Computed values

Q: What does rev-vdW-DF2 give for Ru(acac)2(CO)2 adsorbed on Ru(0001) precovered with 4.4 C2H5 per nm² (1.59 nm² cell, acac: acetylacetonate) (remark: the layer rearranges into a higher form than its reference, and a lower one may exist; the search may have missed a lower arrangement of the layer)?
A: The nearest-neighbour distance from adsorbate Ru to surface Ru is 2.99 Å, the shortest C–Ru bond length between adsorbate and surface is 1.91 Å, the shortest O–Ru bond length between adsorbate and surface is 2.08 Å, the d_max(C-C) within the adsorbate is 1.52 Å, the max. Ru-O bond length (adsorbate) is 2.15 Å and the max. C-O bond length (adsorbate) is 1.41 Å.